Computed values

Formula; Space group; System; Method; Remark; Result
Mg5ZnO6; C2/m; -1% biaxial strain in the (001) plane; PBE; doubtful; hole mass (harmonic mean over directions) 1.512 m_e
RbCsCl2; P4/mmm; +2% isotropic strain within the (001) plane; RPBE; doubtful; hole mass (harmonic mean over directions) 1.832 m_e
Cd2Zn6S6TeSe; Pm; +1% biaxial strain in the (100) plane; PBEsol; -; "hole mass (harmonic mean over directions) 0.293 m_e; energy relative to the unstrained cell 1.403 meV/atom; mean in-plane stress, positive in tension 1.160 GPa"
3R-MoSSe; R3m; -2% biaxial strain in the (0001) plane; GFN1-xTB (tight binding); doubtful: it relaxed to a cell whose proportions differ from the given one's by over 8%; "hole mass (harmonic mean over directions) 1.239 m_e; energy relative to the unstrained cell 8.267 meV/atom; mean in-plane stress, positive in tension -3.642 GPa"
TiCl4; P2/c; in the HfCl4 lattice; r²SCAN; doubtful; hole mass (harmonic mean over directions) 2.271 m_e
LuGa3O6; Cm; -1.2% biaxial strain in the (010) plane; PBE+D3(BJ); -; hole mass (harmonic mean over directions) 0.963 m_e
Pb3ZrTi2O9; P4/mmm; -; PBEsol; -; hole mass (harmonic mean over directions) 0.422 m_e
Si2P2O; Cmc21; +2% isotropic strain within the (001) plane; TPSS; -; hole mass (harmonic mean over directions) 1.001 m_e
AlGa3O6; Cm; -1.5% isotropic strain within the (010) plane; revPBE; doubtful; hole mass (harmonic mean over directions) 0.878 m_e
BaHgF4; R-3m; -; GLLB-SC; doubtful; hole mass (harmonic mean over directions) 3.034 m_e
CuHFCl; R3m; +1% isotropic strain within the (0001) plane; r²SCAN+D4; doubtful; hole mass (harmonic mean over directions) 0.956 m_e
AlGa2As3; Imm2; -1% isotropic strain within the (001) plane; GLLB-SC; -; hole mass (harmonic mean over directions) 0.177 m_e
4H-GeC; P63mc; -; PBEsol; -; hole mass (harmonic mean over directions) 0.458 m_e
Zn4S3Se; P3m1; ε_[0001] = -1%, uniaxial; LDA; -; "hole mass (harmonic mean over directions) 0.357 m_e; energy relative to the unstrained cell 0.980 meV/atom; uniaxial stress, positive in tension -1.309 GPa"
Sn2SrPbO6; Fm-3m; -; r²SCAN; doubtful; hole mass (harmonic mean over directions) 1.202 m_e
α-quartz-type CO2; -; under 2.5 GPa pressure; PBEsol; doubtful; hole mass (harmonic mean over directions) 1.711 m_e
θ-Al2O3; -; -2% isotropic strain within the (001) plane; PBE; -; "hole mass (harmonic mean over directions) 4.517 m_e; energy relative to the unstrained cell 9.668 meV/atom; mean in-plane stress, positive in tension -7.662 GPa"
MoWO6; Amm2; under 1.5 GPa pressure; PBEsol; doubtful; hole mass (harmonic mean over directions) 1.748 m_e
La5LuO9; R3; -; PBEsol; doubtful; hole mass (harmonic mean over directions) 2.371 m_e
In2Si2O7; C2/m; -; PBE; doubtful; hole mass (harmonic mean over directions) 2.090 m_e
HfSiO4; Fmmm; ε_[010] = -1.6%, uniaxial; PBEsol; -; "hole mass (harmonic mean over directions) 1.800 m_e; energy relative to the unstrained cell 1.019 meV/atom; uniaxial stress, positive in tension -0.814 GPa"
Ge2CO2; I-4m2; -; revPBE+D3(BJ); doubtful; hole mass (harmonic mean over directions) 0.694 m_e
Sc4ZnCdO8; F-43m; -; PBEsol; doubtful; hole mass (harmonic mean over directions) 0.912 m_e
W2Se3Te; -; 2D sheet; PBE; doubtful: the k-points may have missed a band edge, or a crossing of bands; hole mass (harmonic mean over directions) 0.465 m_e